Simulation summary

formula & space group & method & result \\
\hline
BeFeSi & I4mm & DFT-r2SCAN & incompressibility 217 GPa \\
Ta4O & I4/mmm & the learned potential PET-MAD, at its own relaxed structure and not DFT's & mean atomic volume of the MLFF-optimized structure 15.34 Å³/atom; formation energy ΔE$_f$ with structures relaxed and evaluated by a machine-learned interatomic potential -0.789 eV atom⁻¹; ΔE$_{MLIP}$ vs. competing phases (all phases MLIP-relaxed) 80 meV/atom \\
GePdS$_3$ & C2/m & HSE06 with spin-orbit coupling & theoretical band-gap energy 2.2 eV \\
CaFe8In4V2O24 & P-3m1 & r2SCAN+U & formation energy per atom -2.0 eV atom⁻¹ \\